At the r²SCAN ΔSCF on r²SCAN+rVV10 geometries level, a surface Co atom (bonded to 9 Co, and to 3 C of the adsorbate; level with the adsorbate-free surface's top heavy atom) beside intact adsorbed Mo(C6H6)2 on clean Co(0001) (coverage 1.19 per nm²) (remark: its lab check passed, but had no case like this; partly dissociated, with a bond stretched by over 18%; its calibration, in a metal, may not carry over; about the mean of a spin-split line) shows a Co 2p3/2 binding energy (referenced to the Fermi level, calibrated to one measured line) of 778.46 eV.